| Crystal | Symmetry | Functional | DOS within ~0.2 eV of EF [states/eV per atom] |
|---|---|---|---|
| NbHf3CN3 | No. 71 | r2SCAN meta-GGA | 0.276 |
| TiRhZn | P4mm | HISS | 0.182 |